First-principles data

* Mg-Si co-doped wurtzite AlN with 16.7% Mg and 16.7% Si on the cation sites, stress-free, one quasi-random Al32Mg8Si8N48 cell: r2SCAN+rVV10 mean Al charge state from Bader partitioning, positive for electron loss 2.50 e, mean Mg charge state from Bader partitioning, positive for electron loss 1.70 e, mean Si charge state from Bader partitioning, positive for electron loss 3.15 e, mean N charge state from Bader partitioning, positive for electron loss -2.47 e
* Mg-Zr co-doped wurtzite AlN with 16.7% Mg and 16.7% Zr on the cation sites, (0001) film at -2% biaxial strain, one quasi-random Al32Mg8Zr8N48 cell: r2SCAN+rVV10 mean Al charge state from Bader partitioning, positive for electron loss 2.50 e, mean Mg charge state from Bader partitioning, positive for electron loss 1.69 e, mean Zr charge state from Bader partitioning, positive for electron loss 2.27 e, mean N charge state from Bader partitioning, positive for electron loss -2.32 e
* wurtzite AlN, (0001) film at +1% biaxial strain: r2SCAN+rVV10 mean Al charge state from Bader partitioning, positive for electron loss 2.50 e, mean N charge state from Bader partitioning, positive for electron loss -2.50 e
* aluminum and titanium co-doped monoclinic HfO2 (P21/c) on 12.5% and 6.25% of cation sites respectively, with 3.12% of O sites vacant for charge compensation, stress-free, one quasi-random Hf26Al4Ti2O62 cell: r2SCAN+rVV10 mean Al charge state from Bader partitioning, positive for electron loss 2.59 e, mean Hf charge state from Bader partitioning, positive for electron loss 2.71 e, mean Ti charge state from Bader partitioning, positive for electron loss 2.35 e, mean O charge state from Bader partitioning, positive for electron loss -1.38 e
* wz-Al0.67Sc0.33N containing substitutional C and O at anion-site fractions of 4.17% and 4.17%, respectively, stress-free, one quasi-random Al32Sc16C2N44O2 cell: r2SCAN+rVV10 mean Al charge state from Bader partitioning, positive for electron loss 2.49 e, mean Sc charge state from Bader partitioning, positive for electron loss 1.89 e, mean N charge state from Bader partitioning, positive for electron loss -2.29 e, mean O charge state from Bader partitioning, positive for electron loss -1.57 e, mean C charge state from Bader partitioning, positive for electron loss -2.93 e
* Lu-substituted wurtzite Al0.83Sc0.17N (8.33% cation-site substitution), stress-free, one quasi-random Al36Sc8Lu4N48 cell: r2SCAN+rVV10 mean Al charge state from Bader partitioning, positive for electron loss 2.49 e, mean Lu charge state from Bader partitioning, positive for electron loss 1.92 e, mean Sc charge state from Bader partitioning, positive for electron loss 1.89 e, mean N charge state from Bader partitioning, positive for electron loss -2.34 e
* Mg-Zr co-doped wurtzite AlN with 25% Mg and 25% Zr on the cation sites, stress-free, one quasi-random Al24Mg12Zr12N48 cell: r2SCAN+rVV10 mean Al charge state from Bader partitioning, positive for electron loss 2.49 e, mean Mg charge state from Bader partitioning, positive for electron loss 1.70 e, mean Zr charge state from Bader partitioning, positive for electron loss 2.29 e, mean N charge state from Bader partitioning, positive for electron loss -2.24 e
* Li-V co-doped wurtzite AlN with 12.5% Li and 12.5% V on the cation sites, stress-free, one quasi-random Al36Li6V6N48 cell: r2SCAN+rVV10 mean Al charge state from Bader partitioning, positive for electron loss 2.50 e, mean V charge state from Bader partitioning, positive for electron loss 1.95 e, mean Li charge state from Bader partitioning, positive for electron loss 0.88 e, mean N charge state from Bader partitioning, positive for electron loss -2.23 e